PBE0-D4//rev-vdW-DF2 predicts that solid Gd(C2H12B2N)3(thf) (C2H12B2N has SMILES [BH3-][N+]([BH3-])(C)C) (molecular crystal, space group Pca21, 8 formula units per primitive cell, an ordered model of a disordered crystal) (remark: the same calculation in rev-vdW-DF2 missed its lab check on differences between like compounds) has an energy of sublimation in the static-lattice approximation of 116.1 kJ/mol, an enthalpy of sublimation at 298 K, estimated as the static sublimation energy minus 2RT of 111.1 kJ/mol and a D4 dispersion correction to the static sublimation energy of 121.6 kJ/mol.
PBE0-D4//rev-vdW-DF2 gives solid Ru(C20H28) (C20H28 has SMILES CC(C)(C)C([c-]1cccc1)C([c-]1cccc1)C(C)(C)C) (molecular crystal, space group P21212, 2 formula units per primitive cell, an ordered model of a disordered crystal) (remark: the same calculation in rev-vdW-DF2 missed its lab check on differences between like compounds) an energy of sublimation in the static-lattice approximation of 100.8 kJ/mol, a ΔH_sub(298 K) of 96.5 kJ/mol and a D4 dispersion correction to the static sublimation energy of 117.1 kJ/mol.
rev-vdW-DF2 gives solid Fe(C8H13O3)3 (C8H13O3 has SMILES CC([O-])=CC(=O)OC(C)(C)C) (molecular crystal, space group P21/c, Z = 4 in the primitive cell) (remark: this method missed its lab check on differences between like compounds; this functional's sublimation energies depend on the pseudopotentials) an energy of sublimation in the static-lattice approximation of 162.3 kJ/mol, an enthalpy of sublimation at 298 K, estimated as the static sublimation energy minus 2RT of 157.3 kJ/mol, an energy required to separate the crystal into isolated molecules frozen at their crystal geometry of 173.9 kJ/mol and a negative of the intramolecular strain energy in the crystal of -11.6 kJ/mol.
rev-vdW-DF2 gives solid Hf(C7H13N2)2(NEt2)2 (C7H13N2 has SMILES CN=C(C)C=C(C)[N-]C) (molecular crystal, space group P21/c, Z = 4 in the primitive cell, hypothetical structure based on the Zr analogue) (remark: this method missed its lab check on differences between like compounds; this functional's sublimation energies depend on the pseudopotentials) an energy of sublimation in the static-lattice approximation of 149.5 kJ/mol, an enthalpy of sublimation at 298 K, estimated as the static sublimation energy minus 2RT of 144.6 kJ/mol, an energy required to separate the crystal into isolated molecules frozen at their crystal geometry of 154.5 kJ/mol and a negative of the intramolecular strain energy in the crystal of -5.0 kJ/mol.